r²SCAN molecular dynamics predicts that the recoil ejection of TiO from the surface of clean TiN(100) after replacing N with 2 O at 8.4 nm⁻² (E_kick = 12.57 eV away from the surface along its normal, on TiO as a whole incl. bridging ligands, single run, 1 Ti-N, 3 Ti-O and 2 O-Ti anchoring bonds, Ti 2.55 Å below the topmost atom, 0.71 nm² cell, 0 K) has a maximum pull-back force F_max(TiO) of 5.04 eV/Å, a TiO rise at max. force of 1.48 Å, an emission angle θ with respect to the surface normal as the TiO comes clear of 23 °, a lateral kinetic energy of TiO as it clears the surface of 0.12 eV, a KE_rot + KE_vib of TiO as it clears the surface of 0.12 eV and a slab kinetic energy as TiO clears the surface of 1.64 eV.